Calculated properties

Calculations on BHCl(ads) → BCl(ads) + H(ads) on the Mo(110) surface with harmonic transition-state theory on RPBE//rev-vdW-DF2 yield a log10(k$_1$/s⁻¹), forward step, T = 200 °C of 12.1, a log10(k$_1$/s⁻¹), forward step, T = 300 °C of 12.3, a log10(k$_1$/s⁻¹), forward step, T = 400 °C of 12.4 and a log10 of the backward rate constant in site⁻¹ s⁻¹ at 300 °C and unit coverages of 9.9. Calculations on an O atom (bonded to 1 In, 1 Ga and 1 Zn; 3.96 Å from the defect) at interstitial H (charge +1; as a hydroxyl; nearest metals Zn at 2.5 Å, In at 2.6 Å, Zn at 2.6 Å, In at 2.8 Å and In at 3.0 Å) in reduced-density amorphous InGaZnO$_4$ (ρ = 4.75 g cm⁻³) with r2SCAN (remark: not checked against measurements; a learned potential made the glass; without the cell's charged background, about 0.2 eV higher per unit of positive charge; with the core hole its sign may differ) yield an O 1s binding energy shift without final-state effects, relative to the O average in the defect-free film of 0.07 eV and an initial-state O 1s core-level binding energy shift relative to the same atom in the defect-free structure of 0.10 eV. Calculations on an m-HfO$_2$ (100) slab in vacuum (P21/c, 6 cation layers) (in-plane cell optimized, areas taken as A$_0$ (as cut), no surface passivation) with one-shot HSE06 on r2SCAN+rVV10 orbitals and geometries (remark: this method missed its lab check; the k-mesh can miss a band edge) yield an ionization energy from the bulk VBM averaged over both surfaces of 8.68 eV. Calculations on W_Hf at the 180° domain wall on (010) in polar orthorhombic Hf$_{0.5}$Zr$_{0.5}$O$_2$ (space group Pca2_1) (wall preserving the tetragonal pattern and polar-layer registry, alternating cation layers stacked along c, defect of charge +2 at (0, 0, 0) in the nonpolar parent cell, one per 53 Å² of wall) with LDA on r2SCAN+rVV10 geometries (remark: not checked against measurements; the wall slides freely from some places; uncorrected for its images' field, which can attract the wall) yield a defect–wall interaction energy, with attraction counted as positive of 0.535 eV. With harmonic transition-state theory on rev-vdW-DF2, we obtain for the reaction Ru(Me-amd)* + H* → Ru* + HMe-amd* on Ru(10-11) (HMe-amd: N,N'-dimethylacetamidine, Me-amd: N,N'-dimethylacetamidinate) (remark: this method missed its lab check on barriers; the saddle is only one stage's, and another may be higher; DFT didn't follow the whole path) a log10 of the forward reaction rate per site in s⁻¹ at unit coverages and 200 °C of -4.1, a log10 of the forward reaction rate per site in s⁻¹ at unit coverages and 300 °C of -1.1, a log10 of the forward reaction rate per site in s⁻¹ at unit coverages and 400 °C of 1.1 and a log10 of the backward rate constant in site⁻¹ s⁻¹ at 300 °C and unit coverages of 1.6. Calculations on the reaction O-SiMe2(NMe2)* + H2O → O-SiMe(NMe2)(OH)* + CH4 (co-reactant's ligand exchange; following O-H* + SiMe2(NMe2)2 → O-SiMe2(NMe2)* + HNMe2; the grafted Si is bonded to one O of the surface) on α-cristobalite SiO2(101) with 4.9 single silanols per nm² (1.63 nm² cell) with HSE06-D3(BJ)//r2SCAN+rVV10 (remark: not checked against measurements) yield a reactant adsorption energy (negative if bound) of -0.74 eV, a reaction energy from separated reactants to separated products of -1.03 eV, an energy change from the separated reactants to the separated products, at the energetically preferred site found of -1.29 eV, a ΔE$_{rxn}$ from the separated reactants to the adsorbed products, prior to desorption of -1.22 eV and an E$_{des}$ (product) of 0.19 eV. With RPBE ΔSCF on r2SCAN+rVV10 geometries, we obtain for an N atom (bonded to 3 Rh of the surface) of adsorbed atomic N on pristine rhodium (111) substrate (at a coverage of 1.01/nm²) a N 1s core-electron binding energy (CEBE) from E$_F$ on a scale anchored to one measured line of 397.45 eV. Calculations on the Σ59 (7-13)[11-2] symmetric tilt grain boundary in fluorite NiSi2 with r2SCAN (remark: not checked against measurements) yield a grain boundary energy per unit area of 1.081 J/m² and an interfacial excess volume per unit area of 0.38 Å. Calculations on the gas-phase EI fragmentation pathway SiHCl$_3$ + e⁻ → SiHCl$_2$ + Cl⁺ + 2e⁻ with PBE0-D3(BJ)//ωB97X-D3(BJ) (remark: not checked against measurements) yield a thermochemical threshold at 0 K of 17.58 eV. Calculations on the reactant complex of the gas-phase oxygen transfer RhCp + N2O → RhOCp + N2 (multiplicity = 3) with ωB97X-D3(BJ) yield a S − ΣS(free reactants) at 298 K, 1 bar of -123.5 J/(mol K), a length of the extra rhodium-nitrogen bond connecting the two reaction partners of 2.06 Å, a Rh-N Mayer bond order (extra bond between the reactants) of 0.25, a Hirshfeld charge of the first reactant fragment of -0.03 e and a net spin population on the first reactant fragment of 1.89. With r2SCAN on HSE06 geometries, we obtain for Zn on Ga's site in β-Ga2O3 (space group C2/m) (charge 0, spin 1/2, on the Ga site with 4 O at a mean 1.84 Å, about Cs symmetry, nucleus: O with 3 Ga at 1.84 to 1.92 Å, 2.78 Å from the atom with the most spin, mean of 2 alike) an oxygen-17 quadrupole coupling constant (QCC) of 6.62 MHz and a spin density integrated over the atom's Voronoi cell of 0.024 electrons. Calculations on AlH$_3$F(ads) → AlH$_2$F(ads) + H(ads) on Al-terminated Al$_3$Ti(110) with optB88-vdW//rev-vdW-DF2 (remark: the same calculation in rev-vdW-DF2 missed its lab check) yield an activation energy (E$_a$) relative to the adsorbed reactant state of 0.04 eV.